Simulation summary

We ran hybrid DFT (HSE06) on AgCd2InS4 [Cm] and found that its E_form is -0.64 eV atom⁻¹.

We ran DFT (r2SCAN) on orthorhombic CoSmGe [#62] and found that its E_form is -0.59 eV atom⁻¹.

We ran DFT (r2SCAN) on orthorhombic KSi2N3 [#36] and found that its E_form is -1.11 eV atom⁻¹.

We ran DFT (r2SCAN) on Y3Zn3Al2 [Cmcm] and found that its E_form is -0.47 eV atom⁻¹.

When trigonal Cu3MgSc2 [#164] is calculated with DFT (r2SCAN), the E_form is -0.22 eV atom⁻¹.

When triclinic Sr4Mg4HgCo3P8O32 [#1] is calculated with r2SCANh, the E_form is -2.65 eV atom⁻¹.

We ran r2SCAN+rVV10 on tetragonal Zr3MgSr2O9 [#123] and found that its E_form is -3.32 eV atom⁻¹.

We ran r2SCAN+rVV10 on tetragonal Al2Zn2Ca [#139] and found that its E_form is -0.33 eV atom⁻¹.

We ran DFT (r2SCAN) on Hf27Zr26MoN54 [P-1] and found that its E_form is -1.89 eV atom⁻¹.

When BiGaSe3 [Ama2] is calculated with r2SCAN+rVV10, the E_form is -0.53 eV atom⁻¹.

We ran rev-vdW-DF2 on hexagonal NbTe2 [#187] and found that its E_form is -0.44 eV atom⁻¹.

We ran DFT (r2SCAN) on orthorhombic NbSiO4 [#59] and found that its E_form is -2.82 eV atom⁻¹.